{"compound": "orthorhombic Cu4AuSi", "space_group": "Imma", "method": "DFT (r2SCAN)", "minimum copper–silicon bond distance d_min [angstrom]": 2.43, "minimum copper–gold bond distance d_min [angstrom]": 2.65}
{"compound": "monoclinic CaBe2(PO4)2", "space_group": "P21/c", "method": "DFT (r2SCAN)", "minimum phosphorus–oxygen bond distance d_min [angstrom]": 1.51, "minimum beryllium–oxygen bond distance d_min [angstrom]": 1.59, "minimum calcium–oxygen bond distance d_min [angstrom]": 2.41}
{"compound": "Ag4PbCl6", "space_group": "Cm", "method": "r2SCAN+rVV10", "minimum silver–chlorine bond distance d_min [angstrom]": 2.51, "minimum lead–chlorine bond distance d_min [angstrom]": 2.86}
{"compound": "hexagonal BaMnS3", "space_group": "P63/mmc", "method": "DFT (r2SCAN)", "minimum manganese–sulfur bond distance d_min [angstrom]": 2.34, "minimum barium–sulfur bond distance d_min [angstrom]": 3.35}